DFT results

Task: estimate the r2SCAN result for a Ga atom (bonded to 4 O; to 5 O without the defect; 2.16 Å from the defect) at an O vacancy (charge +2; the missing O was bonded to 1 In and 2 Ga; nearest metals In at 1.8 Å, Ga at 1.9 Å, Ga at 2.2 Å, Ga at 3.5 Å and Zn at 3.7 Å) in a-In–Ga–Zn–O with cation ratio In:Ga:Zn = 1:2:1 (remark: not checked against measurements; a learned potential made the glass; includes a lasting rearrangement of the glass; without the cell's charged background, about 0.2 eV higher per unit of positive charge; with the core hole its sign may differ).
Answer: initial-state ΔBE(Ga 1s) vs. the Ga mean in the defect-free film -0.11 eV and initial-state contribution to the Ga 1s binding energy shift, referenced to the same atom with no defect present -0.05 eV

Q: What does r2SCAN give for a Si substitutional on F (Si$_{F}$) in alpha-aluminium trifluoride in R$\bar{3}$c?
A: The Q$_{Bader}$(Si), q = -3 is -2.48 e.

Q: What does r²SCAN-D4//PBE0-D3(BJ) give for the gas-phase reaction Zr(OMe)3(SMe) → Zr(OMe)3 + SMe (remark: not checked against measurements)?
A: The bond dissociation enthalpy at 298 K is 341.7 kJ/mol.

Q: What does B2GP-PLYP-D3(BJ)//ωB97X-D3(BJ) give for gaseous OsH3 (name: osmium trihydride) (remark: not checked against measurements)?
A: The IE_v is 8.70 eV, the first adiabatic ionization energy is 8.43 eV and the VEA is 0.87 eV.

Task: estimate the RPBE//rev-vdW-DF2 result for Al(CH$_3$)$_3$F on the (0001) surface of ruthenium (remark: the same calculation in rev-vdW-DF2 missed its lab check; a bond is so stretched that an adsorbate may be little more than its pieces; a pose with a barely broken bond is lower; some starts fell apart, so it may be short-lived).
Answer: E$_f$ (vs. Al(s), CH$_4$(g), HF(g), H$_2$(g)) 0.23 eV

Q: What does r2SCAN give for Pca21-phase ZrO$_2$ doped with 6.25% La and 3.12% Si (cation-site basis) and containing 1.56% compensating O vacancies (O-site basis) (stress-free, one quasi-random Zr29La2SiO63 cell, uniform polarization reversal with oxygen crossing the cation planes, through Pbcm) (remark: the same calculation in r2SCAN+rVV10 missed its lab check; real films switch at far lower fields)?
A: The intrinsic E$_c$ from the steepest slope of the path (forward) is 18.5 MV/cm and the intrinsic coercive field from max. dE/dP along the path, backward switching is 21.4 MV/cm.

Q: What does PBEsol ΔSCF on r²SCAN+rVV10 geometries give for a surface Co atom (bonded to H and 7 Si, and to B of the adsorbate; 0.4 Å below the adsorbate-free surface's top heavy atom) beside reacted B2H6 (split into B2H5 (on Co and Si) and H (on Co)) on Si-terminated bare CoSi$_2$(111) surface (outermost trilayer Si-Co-Si) (coverage 0.91 per nm²) (remark: its lab check passed, but had no case like this; other products may be lower)?
A: The ΔE$_B$(Co 2p3/2) relative to the substrate line is 0.04 eV.

Task: estimate the HSE06 (partly with r²SCAN force constants) + T-matrix and Boltzmann transport result for a Mo substitutional on Zn (Mo$_{Zn}$) in zinc monoxide (ZnO) (charge +4, no free-carrier scattering, 1e20 defects/cm³, averaged over directions) (remark: the same calculation in r2SCAN missed its lab check on dopants that give free carriers; the change in the bonds probably reaches beyond the atoms calculated; rough, as an atom is too loosely held to be harmonic).
Answer: LTC at room temperature with the defect modelled solely by its mass difference ΔM 50.4 W/(m K)